Crystal  Case  Theory  Remark  NQCC C_Q for ¹⁷O [MHz]  Quadrupolar asymmetry
InGaZnO₄ in the amorphous phase  O atom (bonded to 3 Zn; to 4 Zn without the defect; 1.76 Å from the defect) at interstitial H (charge -1; as a hydroxyl; nearest metals Zn at 2.4 Å, Zn at 2.4 Å, Zn at 2.4 Å, Zn at 2.9 Å and Zn at 3.0 Å)  r²SCAN  such values missed their lab check; a learned potential made the glass; metals trap two of the electrons, and in HSE06 such forms are almost never as stable as charge +1; includes a lasting rearrangement of the glass  3.74  0.87